Simulation summary

Task: estimate the PET-OMAD-S (machine-learned potential) result for Ta2NbSi6 (space group C222) (+2.4% biaxial strain in the (001) plane).
Answer: energy relative to the unstrained structure 16.41 meV per atom and mean in-plane normal stress in the tension-positive convention 7.308 GPa

Q: What does DFT (LDA) give for yttrium orthoaluminate (YAlO3) (space group R-3c, #167) (+1.5% (0001) biaxial strain)?
A: The energy relative to the unstrained structure is 7.050 meV per atom and the mean in-plane normal stress in the tension-positive convention is 7.503 GPa.

Task: estimate the PET-OMat-S (machine-learned potential) result for Ge4MnTa (space group C2/m, #12) (+2.4% axial strain along [010] at fixed cross-section).
Answer: energy relative to the unstrained structure 3.759 meV per atom and uniaxial normal stress (compression negative) 3.547 GPa

Task: estimate the SevenNet-l3i5 (machine-learned potential) result for Cr4NbTa (space group F-43m, #216) (+2% (001) biaxial strain).
Answer: energy relative to the unstrained structure 7.397 meV per atom and mean in-plane normal stress in the tension-positive convention 4.196 GPa

Q: What does DFT-PBE give for Pb2Pd3S2 (space group R-3m, #166) (-1% [11-20] uniaxial strain)?
A: The energy relative to the unstrained structure is 0.331 meV per atom and the uniaxial normal stress (compression negative) is -0.471 GPa.

Q: What does DFT-PBEsol give for Ge3Si3N8 (space group Pm) (-2.25% uniaxial strain along [010], other dimensions held)?
A: The energy relative to the unstrained structure is 9.241 meV per atom and the uniaxial normal stress (compression negative) is -11.45 GPa.

Task: estimate the DFT-PBE result for AlGaN2 (space group P3m1, #156) (-1% (0001) biaxial strain).
Answer: energy relative to the unstrained structure 3.144 meV per atom and mean in-plane normal stress in the tension-positive convention -4.432 GPa

Q: What does DFT (LDA) give for Pb2S3Sn (space group I4/mmm, #139) (-1.5% [001] uniaxial strain)?
A: The energy relative to the unstrained structure is 2.825 meV per atom and the uniaxial normal stress (compression negative) is -2.610 GPa.

Task: estimate the PET-OMAD-S (machine-learned potential) result for ZrTiN2 (space group R-3m) (-1.5% biaxial strain in the (0001) plane).
Answer: energy relative to the unstrained structure 6.096 meV per atom and mean in-plane normal stress in the tension-positive convention -6.320 GPa

Task: estimate the DFT (LDA) result for zirconium titanate (ZrTiO4) (space group Cm, #8) (+1.6% axial strain along [010] at fixed cross-section).
Answer: energy relative to the unstrained structure 2.655 meV per atom and uniaxial normal stress (compression negative) 3.989 GPa

Q: What does DFT-r2SCAN give for Ga4Na9 (space group Cmcm, #63) (+3% (001) biaxial strain)?
A: The energy relative to the unstrained structure is 6.470 meV per atom and the mean in-plane normal stress in the tension-positive convention is 1.270 GPa.

Task: estimate the MACE-MPA-0 (machine-learned potential) result for spinel ZnIn2O4 (space group Fd-3m) (+1% biaxial strain in the (001) plane).
Answer: energy relative to the unstrained structure 1.491 meV per atom and mean in-plane normal stress in the tension-positive convention 1.797 GPa